DFT results

DD-RSH-CAM gives neutral Va_Se (4-fold site) in YCuSe2 (space group P3m1) (36-atom cell) (remark: doubtful) a calculated energy separation between the highest filled and lowest empty states of 2.201 eV.
SevenNet-0 (machine-learned potential) predicts that the (010) surface of Cu5Sb (space group C2/m) (3.7 Å film) has an E_surf of 1.03 J m-2.
PBEsol predicts that the Cs2NbSeCl5 (100) surface (space group I4mm) (3.6 Å film) has an ionisation energy of 6.12 eV.
LDA gives As_Te (next to 4 Ge and 2 Sn) in Sn3Ge3Se4Te2 (space group Cm) (1 in 6) (remark: doubtful) an energy of substitution of 0.50 eV.
PBEsol predicts that Cl_B in Mo3B2 (space group P4/mbm) (1 in 12) has a mean density of states in a window of roughly ±0.4 eV centred on EF of 0.567 states/eV per atom.
PBEsol predicts that the (100) surface of Rh2Ge (space group Pnma) (10.8 Å film) has an E_surf of 2.09 J m-2.
HISS predicts that Mg2YCu2Ge2 (space group R-3m) has a mean density of states in a window of roughly ±0.4 eV centred on EF of 0.158 states/eV per atom.
r2SCAN+rVV10 gives a sheet of W2Mo3S10 (space group Cm) (2 layers) a cleavage energy of 0.38 J m-2.
SevenNet-0 (machine-learned potential) gives the Y3Te2Se (001) surface (space group I4/mmm) (9.1 Å film) an E_surf of 0.18 J m-2.
r2SCAN predicts that Mg2AgInS4 (space group Cm) has a calculated largest gap near EF of 1.053 eV and a calculated energy separation between the highest filled and lowest empty states of 1.053 eV.
LDA predicts that InAl4As4Sb (space group R3m) has a harmonic average of the effective mass of holes over crystal directions of 0.204 m_0.
HSE06 gives the Sr2NiCu (11-20) surface (space group R3m) (8.3 Å film) a calculated band gap of 0.00 eV.
PET-OMat-S (machine-learned potential) predicts that WCr (space group Imma) has an atomic volume of 14.0 Å³ per atom.
PBEsol predicts that Mg_Mn (site 1 of 2) in BiInMn2O6 (space group R3) (1 in 8) has a cell spin magnetic moment of 27 μ_B and a largest local spin magnetic moment μ_spin of 3.493 μ_B.
rSCAN gives a freestanding sheet of AlB3N2P2 (space group Cm) (2 layers) (remark: doubtful) an ionisation energy of 5.55 eV.
rMS-RPBEl predicts that the AgSbS2 (100) surface (space group P4mm) (5.5 Å film) (remark: doubtful) has an ionisation energy of 5.31 eV.
LDA predicts that the Co7Cu (100) surface (space group Imm2) (6.1 Å film) has a net spin moment of 1.49 μ_B/atom.
HSE12s predicts that AuCuSn2 (space group R-3) has a mean density of states in a window of roughly ±0.4 eV centred on EF of 0.292 states/eV per atom.
PBEsol predicts that the Cd4SnSe5 (001) surface (space group I4/mmm) (14.2 Å film) has a mean density of states in a window of roughly ±0.2 eV centred on EF of 0.212 states/eV per atom.
r2SCAN+SOC gives Rh_Zr in B1 ZrC (1 in 16) a mean density of states in a window of roughly ±0.4 eV centred on EF of 0.248 states/eV per atom.
TM predicts that the MgPb2SnSe4 (010) surface (space group C2/m) (10.4 Å film) has a calculated Eg^dir of 0.453 eV.
PBEsol predicts that a sheet of PdNb2Te6 has an electron work function of 4.64 eV.
PBEsol predicts that Ni_Ag in AgInSe2 (space group R-3m) (1 in 7) has an energy of substitution of 0.42 eV.
MS-PBEl gives Ti3InS6 (space group P-3m1) a mean density of states in a window of roughly ±0.4 eV centred on EF of 0.355 states/eV per atom.